1. In-Ga-Zn oxide (amorphous, 1:4:1 metal atomic ratio), Zn atom (bonded to 4 O; 2.86 Å from the defect) at interstitial H (charge -1; as a hydroxyl; nearest metals Ga at 2.3 Å, Zn at 2.6 Å, Ga at 2.6 Å, In at 2.8 Å and Zn at 2.9 Å): r²SCAN (remark: such values missed their lab check; a learned potential made the glass; metals trap two of the electrons, and in HSE06 such forms are almost never as stable as charge +1; includes a lasting rearrangement of the glass) ⁶⁷Zn NMR quadrupolar coupling parameter C_Q -25.5 MHz, asymmetry parameter of the nuclear quadrupole interaction 0.30
2. dissociation of adsorbed SiHCl3 into adsorbed SiCl3 and adsorbed H on the Si-terminated (011) surface of IrSi (b < a < c setting) precovered with 7.6 Si per nm², 1.57 nm² of surface per periodic cell: optB88-vdW//rev-vdW-DF2 (remark: the same calculation in rev-vdW-DF2 missed its lab check on clean surfaces' barriers) transition-state energy relative to the adsorbed reactant 0.25 eV, Ea,app (from the gas-phase reactant) -0.29 eV, ΔEa,app (covered − clean), with gas-phase reference states 0.16 eV
3. low quartz (SiO2), C-Na pair (C(Si)–Na(i)), minimum-energy configuration at every charge state: DD-r2SCAN (remark: the supercell may bias an open shell's anisotropy; not checked against measurements) strain derivative of the formation energy in charge state 0 under tensile biaxial strain in the (001) plane -77 meV/%, lowest slope of formation energy vs. tensile strain among defect orientations, uniaxial stress along [100], charge 0 -42 meV/%, dE_f/dε for uniaxial stress ∥ [100] (ε > 0 in tension, q = 0, max. over orientations) -26 meV/%
4. aqueous [Ru(C2H3O2)2(H2O)4], octahedral, singlet, ligand bound by 2 carboxyl O; ligand, in any protonation state: acetate: ωB97M-V/SMD//B3LYP-D4 with no outer waters smallest Wiberg bond index for carboxy O atoms bound to Ru 0.35, greatest Wiberg BO of any Ru–O(carboxy) bond 0.36, minimum Ru–water Wiberg bond order 0.25, greatest Ru–Ow Wiberg index among the water ligands 0.31
5. an O vacancy with added H and F near the interface of orthorhombic Hf0.5Zr0.5O2(100) on amorphous SiO2, 0.7 Å into the orthorhombic Hf0.5Zr0.5O2 from interface 1: r²SCAN (remark: one site in one model; this method missed its lab check) O–H bond length in charge state +2 0.970 Å, harmonic O-H bond-stretching frequency, q = +2 3696 cm-1, O-H stretch wavenumber with anharmonic correction, charge +2 3521 cm-1, harmonic O-D stretching-mode wavenumber in the +2 charge state 2691 cm-1, ν_anh(O-D), charge +2 2597 cm-1
6. a-InGaZnO4 terminated by OH at an areal density of 6.9 nm⁻², band of the bend of OH bonded to Ga and In (mixed with the bend of OH bonded to two Zn; the 3rd highest in wavenumber of 4 such; one mode per cell) at the reacting site before the step O-H* + O-WF5* → (O)2WF4* + HF (earlier: WF6 binds at O-H and loses F as HF), cell covering 1.2 square nanometres: rev-vdW-DF2 (remark: not checked against measurements; one small patch, and a learned potential made the glass) infrared intensity I⊥ (per cell, field perpendicular to the surface plane) 5.9 km/mol
7. amorphous Al2SiO5, reaction Si-O + HCl → Si-Cl + H-O of one molecule with one Si-O bond, at one 1.61 Å bond picked as typical, with the attacked Si bonded to 4 O, and the leaving O to 2 Si at an angle of 144° to the bond: transition-state theory on r2SCAN+rVV10 (remark: not checked against measurements; a learned potential made the glass; other bonds change too; includes the molecule's move from another atom, where it may react more easily; rough, as the saddle's unstable mode wasn't resolved; no tunnelling or back reaction) base-10 logarithm of the ZPE-inclusive rate prefactor in s⁻¹ at 25 °C 11.4, base-10 logarithm of the ZPE-inclusive rate prefactor in s⁻¹ at 400 °C 12.2, base-10 logarithm of the ZPE-inclusive rate prefactor in s⁻¹ at 900 °C 12.5
8. amorphous form of In2O3, In atom (bonded to 5 O; 3.92 Å from the defect) at interstitial H (charge -1; as a hydroxyl; nearest metals In at 2.7 Å, In at 2.8 Å, In at 2.9 Å, In at 3.2 Å and In at 3.7 Å): r²SCAN (remark: not checked against measurements; a learned potential made the glass; metals trap two of the electrons, and in HSE06 such forms are almost never as stable as charge +1; without the cell's charged background, about 0.2 eV higher per unit of positive charge; with the core hole its sign may differ) In 1s BE shift (initial state only) vs. mean In BE of the defect-free film -0.15 eV, In 1s binding energy shift without final-state effects, relative to the same atom in the absence of the defect 0.01 eV
9. In in place of one Ti atom 0.4 Å below the Si/Ti-terminated TiSi(210) surface, axes b < c < a: rev-vdW-DF2 (remark: this method missed its lab check on pure metals) ΔE_sub (In from InH3(g) − 3/2 H2(g), Ti to Ti(s)) -0.53 eV, impurity segregation energy, E(this site) − E(same site type 5.1 Å deep) -2.48 eV
10. N-terminated ε-TaN(10-11) with one Ta atom 0.9 Å below the surface replaced by Ag: rev-vdW-DF2 (remark: this method missed its lab check on pure metals; a host atom moved far off its site) substitution energy E_sub (Ag on the Ta site, elemental solid reference states) 2.69 eV, impurity segregation energy, E(this site) − E(same site type 3.3 Å deep) -2.03 eV
11. amorphous In-Ga oxide (In:Ga = 1:5), O atom (bonded to 1 In and 2 Ga; 2.66 Å from the defect) at an O vacancy holding one H (charge +1; as H on metal; the missing O was bonded to 3 Ga; nearest metals Ga at 1.9 Å, Ga at 2.2 Å, Ga at 2.5 Å, Ga at 3.4 Å and Ga at 3.4 Å): LAK on r2SCAN geometries (remark: such values missed their lab check; a learned potential made the glass; includes a lasting rearrangement of the glass) ¹⁷O quadrupolar coupling constant C_Q 4.76 MHz
12. Si-I, Se-Te pair (Se(Si)–Te(Si)), spin magnetic moments of 1 and 0 μB in charge states +1 and 0, respectively: DD-r2SCAN (remark: depends on the cell's size; such values missed their lab check) lattice relaxation energy in charge state +1, starting from the relaxed structure of charge state 0 0.01 eV, mean number of phonons emitted (Huang–Rhys factor) on relaxing in charge state +1 from the charge 0 geometry 0.91, effective phonon energy at charge +1, +1/0 configuration coordinate 16 meV, lattice relaxation energy in charge state 0, starting from the relaxed structure of charge state +1 0.01 eV, mean number of phonons emitted (Huang–Rhys factor) on relaxing in charge state 0 from the charge +1 geometry 0.89, effective phonon energy at charge 0, +1/0 configuration coordinate 15 meV
13. product complex (PC) for Nb(CH3O)5 + HCl → Nb(CH3O)4Cl + CH3OH (protolysis, gas phase), calculated as a singlet: r2SCAN-D4//ωB97X-D3(BJ) (remark: not checked against measurements) enthalpy minus the summed enthalpies of the isolated reactants, all at 298 K -97.5 kJ/mol
14. 4H-SiC, substitutional Zn on the Si site (Zn(Si)), 4H, hexagonal Si site, charge state -1, 1 unpaired electron, defect concentration 1×10²⁰ cm⁻³, free-carrier scattering neglected: PBEsol (partly with r2SCAN force constants) + T-matrix and Boltzmann transport (remark: the same calculation in r2SCAN missed its lab check on dopants that give free carriers; the defect's scattering is probably a little low; leaves out scattering by the defect's spin or reorientation; rough, as its electronic state depends on the k-points; sensitive to a small gap between the defect's levels) lattice thermal conductivity perpendicular to the c axis at 300 K 172 W/(m K), κph(300 K) along c 159 W/(m K)
15. bare monoclinic-phase HfO2 (-111) substrate, F atom (bonded to Si, and to Hf of the surface; F-Si 1.68 Å, F-surface Hf 2.32 Å) of intact adsorbed SiF4, coverage 0.76 × 10¹⁴ cm⁻²: HSE06 ΔSCF on r2SCAN+rVV10 geometries (remark: not checked against measurements; at best metastable, as a reacted form is lower) chemical shift ΔEb of the fluorine 1s binding energy relative to fluorine bonded to silicon in SiF4 vapour -2.54 eV
16. SiO2-covered GaN(1-100), O atom (bonded to 1 H at 0.97 Å, 1 Si at 1.71 Å and 1 Ga at 2.00 Å; 1.7 Å from the defect's centre; 0.9 Å into the amorphous SiO2 from the interface) at a Ga dangling bond (backed by three N) with added H (charge +2; 0.3 Å into the amorphous SiO2 from the interface) in a stack: HSE06 ΔSCF (remark: atoms' shifts narrowly missed their lab check; one small model of the interface; the passivant doesn't stay bonded at the defect; a bond of the stack has broken; the defect has rebonded away from its first site) defect-induced shift in the O 1s binding energy of the same atom 4.45 eV
17. rocksalt PbSe (Fm-3m), substitutional La on the Pb site (La(Pb)), under the most favourable growth conditions for the dopant, Δμ_La = -3.87 eV and Δμ_Pb = 0 eV relative to the elemental phases: r2SCAN+rVV10 with HSE06 band edges (remark: not checked against measurements) E_form at the VBM (q = +1) -0.53 eV, defect formation energy at mid-gap -0.17 eV
18. In-Ga-Zn oxide (amorphous, 5:1:6 metal atomic ratio), Zn atom (bonded to 4 O; 3.92 Å from the defect) at an O vacancy holding one H (charge -1; as H on metal; the missing O was bonded to 3 In and 1 Zn; nearest metals Zn at 1.7 Å, In at 1.9 Å, In at 2.7 Å, Zn at 3.1 Å and In at 3.2 Å): HSE06 on r2SCAN geometries (remark: such values missed their lab check; a learned potential made the glass; metals trap two of the electrons, and in HSE06 such forms are almost never as stable as charge +1; the sign means little, as η is near 1) ⁶⁷Zn NMR quadrupolar coupling parameter C_Q -13.0 MHz
19. Ge-I, Bi-Si pair (Bi(Ge)–Si(Ge)), experimental lattice constants, q = +1, C_3v point group: GGA-PBEsol average Si–Ge bond length (3 bonds of the defect Si, 64-site supercell, single k-point) 2.389 Å
20. gas-phase reaction Mo(cyclo[CH2CHCHCHCHCHCH])(CO)2 + Si(OH)(CH3)(OSiH3)2 → MoH(cyclo[CH2CHCHCHCHCHCH])(OSi(CH3)(OSiH3)2)(CO)2, second reactant: a molecular model of a silanol beside a methyl; surface modeled: a low-k organosilicate: ωB97X-D3(BJ) (remark: the path may end in a higher isomer of the product) interatomic distance of the former H–O bond in the product 3.57 Å, BO_Mayer(H–O) of the broken bond in the product 0.00
21. loss of one I atom from adsorbed Al(CH2CHCH2)I to the surface, forming Al(CH2CHCH2)* and I*, on Al-terminated Ni2Al3(10-11): r2SCAN+rVV10//rev-vdW-DF2 (remark: the same calculation in rev-vdW-DF2 missed its lab check) transition-state energy relative to the adsorbed reactant 0.15 eV
22. GaAs (F-43m), Ge on As's site at the Ga core of the 30° Shockley partial, Burgers vector 1/6⟨112⟩, line along ⟨110⟩, glide plane (111), core structure: glide set, with its core atoms paired along the line, one defect per 16.0 Å of line: HSE06 on r2SCAN geometries (remark: the same calculation in r2SCAN missed its lab check in Si; includes the potential of a charged line, which depends on the cell) Eb to the dislocation (q = -1, Eb > 0 attractive) 0.07 eV
23. C_O defect near the interface between amorphous HfO2 and the amorphous InGaZn4O7 beneath it, depth in a-InGaZn4O7 = 3.7 Å, relative to interface 1: HSE06 (remark: one site in one model; the glass itself may hold the carrier; a nearby site is lower; a lower state of another sort isn't counted; includes a wider rearrangement of the stack; an unsure charge correction; this method missed its lab check) thermodynamic transition level ε(+6/+4) relative to the valence band maximum of amorphous InGaZn4O7 0.17 eV
24. zincblende GeSi, substitutional Ir on the Si site (Ir(Si)), ordered host, defect in charge state +1: GGA-PBEsol (remark: from a small supercell, whose images affect the defect strongly) Ir self-force constant (same in all directions) 16.7 eV/Å²